Simulation summary

compound; system; theory; remark; standard Gibbs energy change at 25 °C [kJ/mol]
the aqueous conversion of [Cu(HSO4)(H2O)3] (distorted seesaw, singlet, ligand bound by 1 sulfuryl O, protonated at sulfuryl O) to [Cu(HSO4)(H2O)] (linear, singlet, ligand bound by 1 sulfuryl O, protonated at sulfuryl O); "balanced by liquid water; ligand, in any protonation state: sulfate"; r²SCAN-D4/SMD//B3LYP-D4 with no outer waters; not checked against measurements; 10.9
aqueous conversion of [Co(C2H6O7P2)(H2O)4]⁺ (octahedral, singlet, ligand bound by 2 phosphoryl O, protonated at alcohol O and phosphoryl O ×2) to [Co(C2H6O7P2)(H2O)3]⁺ (octahedral, quintet, ligand bound by 1 alcohol O and 2 phosphoryl O, protonated at phosphoryl O ×3); "balanced by liquid water; ligand, in any protonation state: 1-hydroxyethane-1,1-diphosphonate"; r²SCAN-D4/SMD//B3LYP-D4 with no outer waters; not checked against measurements; 31.4
aqueous conversion of [La(H3SiO4)(H2O)7]²⁺ (square antiprismatic, singlet, ligand bound by 1 O, protonated at O ×3) to [La(H3SiO4)(H2O)5]²⁺ (octahedral, singlet, ligand bound by 1 O, protonated at O ×3); "balanced by liquid water; ligand, in any protonation state: silicate"; ωB97M-V/SMD//B3LYP-D4 with no outer waters; not checked against measurements; 13.9
the aqueous conversion of [CrF2(OH)2(H2O)2]⁻ (octahedral, quartet) to [CrF2(OH)2(H2O)]⁻ (square pyramidal, quartet); balanced by liquid water; PBE0-D3(BJ)/SMD//B3LYP-D4 with no outer waters; not checked against measurements; 21.8
aqueous conversion of [CrF3(H2O)]⁻ (square planar, quintet) to [CrF3(H2O)2]⁻ (square pyramidal, quintet); balanced with H2O(l); r²SCAN-D4/SMD//B3LYP-D4 with no outer waters; not checked against measurements; 7.0
aqueous conversion of [Cu(C10H12N2O8)]²⁻ (distorted octahedral, doublet, ligand bound by 2 amine N and 4 carboxyl O) to [Cu(C10H12N2O8)(H2O)]²⁻ (octahedral, doublet, ligand bound by 2 amine N and 3 carboxyl O); "balanced by liquid water; ligand, in any protonation state: ethylenediaminetetraacetate"; ωB97M-V/SMD//B3LYP-D4 with no outer waters; not checked against measurements; 14.4
the aqueous conversion of [Au(C2O4)(H2O)2]⁺ (square planar, singlet, ligand bound by 2 carboxyl O) to [Au(C2HO4)(OH)(H2O)2]⁺ (square planar, singlet, ligand bound by 1 carboxyl O, protonated at carboxyl O); "balanced by liquid water; ligand, in any protonation state: oxalate"; ωB97M-V/SMD//B3LYP-D4 with no outer waters; not checked against measurements; 14.1
aqueous conversion of [CdF(H2O)5]⁺ (octahedral, singlet) to [CdF(H2O)6]⁺ (pentagonal bipyramidal, singlet); balanced with H2O(l); r²SCAN-D4/SMD//B3LYP-D4 with no outer waters; not checked against measurements; 17.2